Computed values

Compound; Symmetry; Theory; Remark; Total magnetic moment per atom [μ_B/atom]
ZrGeSi; Cmcm; DFT (PBEsol); -; 0.00
RePSe; P2_1/c; DFT (r2SCAN); -; 0.00
Au3SeCl; R3m; r2SCAN+rVV10; -; 0.00
Zr3Ru3As2P; P-62m; DFT (r2SCAN); -; 0.00
Sn2AcBr7; P2_1; r2SCAN+rVV10; -; 0.00
ZnVF4; Cmmm; r2SCAN+U; -; 0.00
Tc3Fe; P63/mmc; DFT (r2SCAN); -; 0.44
bismuth sesquioxide; Pbcn; DFT (PBEsol); -; 0.00
copper germanium selenide; Cc; DFT (r2SCAN); -; 0.00
Ga2Eu; P6/mmm; DFT (PBE); -; 2.32
VCuK2Se4; Fddd; DFT (PBE); -; 0.00
RuOI2; Immm; r2SCAN+rVV10; -; 0.00
BiRhAs; P2_1/c; DFT (r2SCAN); -; 0.00
NaBe4O2NF2; R-3m; r2SCAN+rVV10; -; 0.00
Co3O4; P63mc; DFT (r2SCAN); -; 0.00
LiPO3; C2221; hybrid DFT (HSE06); -; 0.00
ZnAgAsS4; I-4; DFT (r2SCAN); -; 0.00
Au6TeS2; P42/nnm; HSEsol; -; 0.00
Cr2CsOS2; Pmma; DFT (r2SCAN); -; 0.00
trilithium bismuthide; P6_3/mmc; DFT (r2SCAN); -; 0.00
lutetium sesquiselenide; Fddd; DFT (PBEsol); -; 0.00
Th3P4-type Gd3S4; -; DFT (r2SCAN); -; 0.00
Tm5AuN3; P4/mmm; DFT (r2SCAN); 4f moments left out; 0.00
SnNbMg; P4/nmm; DFT (PBE); -; 0.00
potassium tetrafluoroferrate(III); Cmcm; r2SCAN+rVV10; -; 0.00
CuSr2AgO4; P4/mmm; DFT (r2SCAN); -; 0.00
ZnAu2Y; Fm-3m; DFT (r2SCAN); -; 0.00
VTlBr3; P6_3/mmc; r2SCAN+U; -; 0.00
NiGeSi2; R-3m; DFT (PBE); -; 0.00
CrTiOsO6; P42nm; r2SCAN+U; -; 0.00
AlSmLa; Pnma; DFT (r2SCAN); 4f moments left out; 0.00
SnGa2BaS6; P1; r2SCAN+rVV10; -; 0.00